Task: estimate the r²SCAN+rVV10 result for the etch step (*Ge)2GeF2 + Br(g) → (*Ge)GeBrF2 + *Ge• (Br• breaking the Ge-Ge back bond; once the site has reacted with 1 F2) on mono-F-terminated Ge(111), one F per top-layer Ge (in-plane supercell area: 1.25 nm2) (remark: an adsorbed atom starts beneath the surface; its electronic state is in doubt).
Answer: new Ge–Br bond length in the product 2.25 Å